Calculated properties

- LiSr2Al(CN2)4 (I-42m): r²SCANh computed Eg (direct) 4.85 eV, density ρ 2.88 g cm⁻³
- LiCu4B9C12N9I5 (P1): HSE06 computed Eg (direct) 0.93 eV, computed band gap including spin-orbit coupling 0.93 eV
- BiGeTe3 (P-31m): HSE06 computed Eg (direct) 0.76 eV
- Ba3Ge4As6 (C2/m): r²SCANh computed Eg (direct) 1.46 eV, density ρ 4.89 g cm⁻³, energy relative to competing phases 58 meV/atom
- YSeS (P21/c): HSE06 computed Eg (direct) 1.75 eV
- Li3Se4 (lithium selenide) (C2): r²SCAN+rVV10 computed Eg (direct) 1.73 eV
- Cs16Pb4Hf3O12 (cesium lead hafnium oxide) (P-43n): HSE06 computed Eg (direct) 2.33 eV, computed band gap including spin-orbit coupling 2.05 eV, density ρ 5.66 g cm⁻³, energy relative to competing phases 70 meV/atom
- NaCaTi3NbV2Co6Sb8 (Pm): HSE06 computed Eg (direct) 0.36 eV
- Ca6CBi2 (P-3m1): HSE06 computed Eg (direct) 0.11 eV
- HgCd2ZnSb4 (mercury cadmium zinc antimonide) (Pc): HSE06 computed Eg (direct) 0.49 eV, density ρ 7.20 g cm⁻³, energy relative to competing phases 30 meV/atom
- Mg2FeH6 (magnesium iron hydride) (Fm-3m): HSE06 computed Eg (direct) 4.25 eV
- rock-salt lead polonide: HSE06 computed Eg (direct) 0.65 eV
- Zn2Mo5Te12 (zinc molybdenum telluride) (Fmm2): HSE06 computed Eg (direct) 1.12 eV
- MgBe4Se5 (magnesium beryllium selenide) (I-4): HSE06 computed Eg (direct) 4.08 eV
- HgZn2Te2I2 (P-4m2): HSE06 computed Eg (direct) 1.88 eV, computed band gap including spin-orbit coupling 1.58 eV
- ZnGaAlSiAs4 (I-4): HSEsol computed Eg (direct) 1.71 eV, density ρ 4.68 g cm⁻³
- RbNaSn2Sb2 (rubidium sodium tin antimonide) (P3m1): HSE06 computed Eg (direct) 0.64 eV
- Ba2IrH5 (P4/nmm): HSE06 computed Eg (direct) 0.79 eV
- In4Se3S (P63mc): HSE06 computed Eg (direct) 1.28 eV
- Tl2GeTe3 (Pnma): HSEsol computed Eg (direct) 0.85 eV, density ρ 7.59 g cm⁻³, energy relative to competing phases -13 meV/atom; vs lab value: Tl2GeTe3 (orthorhombic): density 7.61 g/cm³ (single crystal, calculated from lattice parameters, X-ray)
- Pb4Sn2SbAsO13 (C2): HSE06 computed Eg (direct) 2.31 eV
- pyrite-type manganese diselenide (Pa-3): HSE06 computed Eg (direct) 1.87 eV, computed band gap including spin-orbit coupling 1.60 eV
- SiSeS (I212121): HSE06 computed Eg (direct) 3.53 eV
- NF3·HF (Cm): HSE06 computed Eg (direct) 8.22 eV